Computed values

AlN(10-10), with one OH on each top Al and one H on each top N, etch step *Al + *OH + HF(g) + H2O(g) → *Al-F + H2O(g) + H2O(g) (HF turning OH into H2O, with H2O as the proton's relay), 0.93 nm² cell
functional: r2SCAN+rVV10
remark: the surface is metastable, as it has a lower form
Al-F distance at the transition state (a bond that the reaction forms): 2.56 Å
O-H distance at the TS (shorter of the two bonds formed): 1.14 Å
transition-state O-H distance, longer of the two bonds made: 1.20 Å
scissile F–H bond length in the transition structure: 1.20 Å
scissile O–H bond length in the transition structure: 1.21 Å
scissile O–Al bond length in the transition structure: 1.81 Å